Q: What does PET-OMat-S (machine-learned potential) give for sodium substituting for magnesium (site 1 of 2) in In2Mg3Ge3N8 (P-4, no. 81) (1 in every 6 substituted)?
A: The substitution energy is 2.8 eV.

Task: estimate the r2SCAN meta-GGA result for Al4IrRh (P4/mmm, no. 123).
Answer: length of lattice vector a 4.248 Å and lattice parameter c 5.584 Å

Q: What does r2SCAN meta-GGA give for the (001) surface of RuRh2 (I4/mmm) (22.7 Å film)?
A: The mean NN distance is 2.637 Å, the geometric slab thickness excluding atomic radii is 20.69 Å and the minimum interatomic distance is 2.605 Å.

Q: What does HSE06 hybrid DFT give for NbO-type WN (remark: doubtful: it includes the strain energy of another functional's geometry)?
A: The formation energy per atom is -0.4 eV atom⁻¹.
Experimentally, WN (δ, WC-type, P-6m2) has a formation enthalpy of -24.5 kJ/mol (298 K).

Q: What does r2SCAN meta-GGA give for a neutral O vacancy in AcScTeO6 (P312) (27-atom cell)?
A: The mean outward relaxation of the nearest neighbours around the defect is 0.053 Å and the maximum atomic displacement in the host lattice is 0.332 Å.

Q: What does r2SCAN+rVV10 give for iron substituting for nickel in NiMgO2 (Pmmm, no. 47) (1 in every 8 substituted)?
A: The cell spin magnetic moment is 2 μB and the highest spin moment of any atom is 3.405 μB.

Q: What does r2SCAN meta-GGA give for a neutral Ca-on-Al antisite in CaCu2Al (P63/mmc) (32-atom cell)?
A: The mean outward relaxation of the nearest neighbours around the defect is 0.183 Å and the maximum atomic displacement in the host lattice is 0.198 Å.

Q: What does r2SCAN meta-GGA give for a neutral calcium vacancy defect in SnZn3Pt4Ca2 (P-4m2, no. 115) (vs. pure elements, 30 atoms/cell)?
A: The E_form is 3.8 eV.

Task: estimate the MACE-MPA-0 (machine-learned potential) result for a neutral Li vacancy in a sheet of Li2TeI6 (63-atom cell, from the pure elements).
Answer: E_form 2.6 eV

Q: What does DFT-LDA give for indium substituting for vanadium in V2CaO6 (C2/m, no. 12) (1 in every 6 substituted)?
A: The cell spin magnetic moment is 0.000 μB and the highest spin moment of any atom is 0.000 μB.

Task: estimate the DFT (PBEsol) result for CuAg2Co2 (R3m, no. 160).
Answer: DOS within ~0.2 eV of E_F 0.977 states/eV per atom, spin polarisation of the electronic states near the Fermi level -68.60 %, Hill shear modulus 58.51 GPa, polycrystalline Young's modulus (Hill) 156.4 GPa, C11 274.6 GPa and C12 134.7 GPa

Task: estimate the DFT (PBEsol) result for a (001) slab of RuCaO3 (approximately 8 Å thick) (remark: doubtful).
Answer: magnetization M 0.2 μB/atom

Q: What does PBEsol+DMFT give for rhombohedral perovskite NiLaO3?
A: The largest screened d-shell local moment in the paramagnetic phase is 0.544 μB and the highest instantaneous on-site magnetic moment of the d electrons is 1.343 μB.

Task: estimate the DFT (PBEsol) result for Ni4CaSi2 (P42/mnm, no. 136).
Answer: wavenumber of the lowest-lying optical phonon at the Brillouin zone centre (negative if imaginary) 132.8 cm^-1

Task: estimate the r2SCAN+SOC result for AlTaTiN(11-20) surface (P-6m2, no. 187) (4.5 Å thick) (remark: doubtful: it includes the strain energy of another functional's geometry).
Answer: surface energy σ 2.3 J m⁻²

Task: estimate the HSE06 hybrid DFT result for Sn2RuLa5(010) surface (Pbam, no. 55) (18.7 Å thick).
Answer: DOS within ~0.2 eV of E_F 0.761 states/eV per atom

Q: What does r2SCAN+D3(BJ) give for sodium substituting for copper in Cu3N (Pm-3m, no. 221) (1 in every 24 substituted)?
A: The substitution energy is -0.3 eV.

Task: estimate the DFT (PBEsol) result for Li2TiN2 (P-3m1).
Answer: calculated width of the largest electronic gap close to E_F 0.860 eV and calculated energy of the lowest unoccupied state relative to the highest occupied state 0.860 eV

Q: What does HSE06+D3 give for a sheet of GeSSe (Pmm2) (1 layer) (remark: doubtful)?
A: The IP is 5.2 eV.

Q: What does r2SCAN+rVV10 give for Ga3MnY2 (P63/mmc, no. 194) (remark: doubtful: it includes the strain energy of another functional's geometry)?
A: The formation energy per atom is -0.6 eV atom⁻¹.

Task: estimate the LDA+SOC result for a (100) slab of Al2Ga2Mn3 (around 8 Å in thickness, indices relative to the ordered structure's axes, outermost Al exchanged for Sn).
Answer: magnetization M 1.0 μB/atom

Q: What does r2SCAN+rVV10 give for GaNi3B (R-3m, no. 166)?
A: The DOS within ~0.4 eV of E_F is 0.526 states/eV per atom.

Task: estimate the r2SCAN+rVV10 result for Nb2FeO6(010) surface (C2/m, no. 12) (7.5 Å thick).
Answer: magnetization M 0.4 μB/atom

Q: What does PET-OMAD-S (machine-learned potential) give for Sn3Au6In2Sr4Ge5 (Fmm2, no. 42)?
A: The formation energy per atom is -0.5 eV atom⁻¹.

Task: estimate the HSE06 hybrid DFT result for HgCd4S5 (Imm2, no. 44).
Answer: cell volume per atom 26 Å³ per atom

Task: estimate the r2SCAN+SOC result for neutral tin on the hafnium site (14-fold site) in Sn4Hf5 (P63/mcm, no. 193) (36 atoms/cell).
Answer: DOS within ~0.4 eV of E_F 0.479 states/eV per atom

Task: estimate the rev-vdW-DF2 result for Ge2SeTe (Pmc21).
Answer: average electron effective mass 0.18 mₑ

Q: What does DFT (PBEsol) give for a neutral sulfur vacancy defect (site 1 of 3) in Pb4CaS5 (Immm, no. 71) (vs. pure elements, 30 atoms/cell)?
A: The E_form is 2.7 eV.

Task: estimate the DFT-LDA result for AgScSrSeTe2(110) surface (Cmcm, no. 63) (8.1 Å thick).
Answer: EA 3.9 eV

Q: What does SOGGA give for Se substituting for I (1-fold site) in TeI4 (P-1) (1 in 24)?
A: The highest spin moment of any atom is 0.165 μB.

Task: estimate the r2SCAN meta-GGA result for a neutral copper vacancy defect in Al3CuNi4 (P4/mmm, no. 123) (32 atoms/cell).
Answer: mean outward relaxation of the nearest neighbours around the defect -0.051 Å and maximum atomic displacement in the host lattice 0.096 Å

Task: estimate the HSE06+D3(BJ) result for a neutral selenium vacancy defect (site 1 of 4) in VMoS2Se2 (Pm, no. 6) (24 atoms/cell).
Answer: DOS within ~0.4 eV of E_F 0.060 states/eV per atom, spin polarisation of the electronic states near the Fermi level -29.59 %, cell spin magnetic moment 2 μB and highest spin moment of any atom 0.917 μB